First-principles data

Q: What does r²SCAN+rVV10 give for Si2Cl6 adsorbed on a free sheet of graphene (coverage 0.77 per nm², intact)?
A: The closest-contact distance between adsorbate Cl and surface C atoms not bonded to each other is 3.46 Å, the largest change in Si-Si bond length on adsorption is 0.030 Å and the maximum change in Si–Cl bond length upon adsorption is 0.001 Å.